HSE06 (partly with r2SCAN force constants) + T-matrix and Boltzmann transport run on C (Fd-3m), Mg on C's site, charge +1, 3 unpaired electrons, no free-carrier scattering, 1e20 defects/cm³ (remark: the same calculation in r2SCAN missed its lab check on dopants that give free carriers; leaves out scattering by the defect's spin or reorientation; from a small supercell, whose images affect the defect strongly) finished: phonon heat conductivity at a temperature of 200 K = 1120 W/mK, phonon heat conductivity at a temperature of 400 K = 571 W/mK, phonon heat conductivity at a temperature of 600 K = 477 W/mK
PBEsol (partly with r2SCAN force constants) + T-matrix and Boltzmann transport run on aluminium nitride (AlN), Ga_Al center, neutral defects, 1 × 10²⁰ cm⁻³, directionally averaged (remark: the same calculation in r2SCAN missed its lab check) finished: phonon heat conductivity at a temperature of 200 K = 255 W/mK, phonon heat conductivity at a temperature of 400 K = 128 W/mK, phonon heat conductivity at a temperature of 600 K = 87.1 W/mK
r2SCAN + T-matrix and Boltzmann transport run on monoclinic hafnium(IV) oxide, Ta_Hf center, charge state +1, free-carrier scattering neglected, defect concentration 1 × 10²⁰ cm⁻³, directionally averaged (remark: this method missed its lab check on dopants that give free carriers; the defect's scattering is probably a little low; the change in the bonds probably reaches beyond the atoms calculated; the host's anharmonic force constants fit less well than usual) finished: phonon heat conductivity at a temperature of 200 K = 20.9 W/mK, phonon heat conductivity at a temperature of 400 K = 9.36 W/mK, phonon heat conductivity at a temperature of 600 K = 6.25 W/mK
HSE06 (partly with r2SCAN force constants) + T-matrix and Boltzmann transport run on α-aluminum(III) oxide (R-3c, No. 167), aluminum vacancies, charge state -3, free-carrier scattering neglected, defect concentration 1 × 10²⁰ cm⁻³, directionally averaged (remark: the same calculation in r2SCAN missed its lab check on dopants that give free carriers; the defect's scattering is probably a little low; the change in the bonds probably reaches beyond the atoms calculated; a lower structure may have been missed; this charge state may not be the stable one) finished: phonon heat conductivity at a temperature of 200 K = 47.1 W/mK, phonon heat conductivity at a temperature of 400 K = 20.9 W/mK, phonon heat conductivity at a temperature of 600 K = 14.3 W/mK
r2SCAN + T-matrix and Boltzmann transport run on 3C-SiC (F-43m), Fe on Si's site, neutral, 1e20 defects/cm³ (remark: this method missed its lab check; may not be converged in the phonon mesh) finished: phonon heat conductivity at a temperature of 200 K = 458 W/mK, phonon heat conductivity at a temperature of 400 K = 217 W/mK, phonon heat conductivity at a temperature of 600 K = 148 W/mK
r2SCAN + T-matrix and Boltzmann transport run on c-diindium trioxide, Na_In center, In site with C2 symmetry, neutral charge state, defect concentration 1 × 10²⁰ cm⁻³ (remark: this method missed its lab check) finished: phonon heat conductivity at a temperature of 200 K = 16.2 W/mK, phonon heat conductivity at a temperature of 400 K = 8.17 W/mK, phonon heat conductivity at a temperature of 600 K = 5.70 W/mK
HSE06 (partly with r2SCAN force constants) + T-matrix and Boltzmann transport run on B3 aluminum monophosphide, Ga_Al center, neutral charge state, defect density 1×10²⁰ cm⁻³ (remark: the same calculation in r2SCAN missed its lab check) finished: phonon heat conductivity at a temperature of 200 K = 91.1 W/mK, phonon heat conductivity at a temperature of 400 K = 48.0 W/mK, phonon heat conductivity at a temperature of 600 K = 32.9 W/mK
r2SCAN + T-matrix and Boltzmann transport run on β-trisilicon tetranitride, La_Si center, q = -1, La relaxed off-site to a vacancy–interstitial-like geometry, no electron–phonon scattering, defect density 1e20 cm⁻³, isotropic average (remark: this method missed its lab check on dopants that give free carriers; the defect's scattering is probably a little low; this method makes the pure crystal's conductivity far too high) finished: phonon heat conductivity at a temperature of 200 K = 69.9 W/mK, phonon heat conductivity at a temperature of 400 K = 46.9 W/mK, phonon heat conductivity at a temperature of 600 K = 36.8 W/mK
HSE06 (partly with r2SCAN force constants) + T-matrix and Boltzmann transport run on germanium (Ge), Pb_Ge center, neutral charge state, defect density 1×10²⁰ cm⁻³ (remark: the same calculation in r2SCAN missed its lab check) finished: phonon heat conductivity at a temperature of 200 K = 54.3 W/mK, phonon heat conductivity at a temperature of 400 K = 30.8 W/mK, phonon heat conductivity at a temperature of 600 K = 21.8 W/mK
r2SCAN + T-matrix and Boltzmann transport run on IGZO (ZnInGaO4) (R3m, No. 160), Fe_Ga center, ordered structure, charge state +1, 4 unpaired electrons, phonon-carrier scattering neglected, defect concentration 1×10²⁰ cm⁻³, directionally averaged (remark: this method missed its lab check on dopants that give free carriers; the defect's scattering is probably a little low; leaves out scattering by the defect's spin or reorientation; the change in the bonds probably reaches beyond the atoms calculated; the real, disordered material conducts heat much less well) finished: phonon heat conductivity at a temperature of 200 K = 41.2 W/mK, phonon heat conductivity at a temperature of 400 K = 16.8 W/mK, phonon heat conductivity at a temperature of 600 K = 10.6 W/mK
PBEsol (partly with r2SCAN force constants) + T-matrix and Boltzmann transport run on zinc-blende GaAs (F-43m), interstitial Fe, neutral, 2 unpaired electrons, 1e20 defects/cm³ (remark: the same calculation in r2SCAN missed its lab check; leaves out scattering by the defect's spin or reorientation) finished: phonon heat conductivity at a temperature of 200 K = 30.9 W/mK, phonon heat conductivity at a temperature of 400 K = 17.1 W/mK, phonon heat conductivity at a temperature of 600 K = 11.8 W/mK
PBEsol (partly with r2SCAN force constants) + T-matrix and Boltzmann transport run on rutile germanium(IV) oxide (P42/mnm, No. 136), Al_Ge center, charge state -1, free-carrier scattering neglected, defect concentration 1 × 10²⁰ cm⁻³, directionally averaged (remark: the same calculation in r2SCAN missed its lab check on dopants that give free carriers; the defect's scattering is probably a little low) finished: phonon heat conductivity at a temperature of 200 K = 70.1 W/mK, phonon heat conductivity at a temperature of 400 K = 29.6 W/mK, phonon heat conductivity at a temperature of 600 K = 18.8 W/mK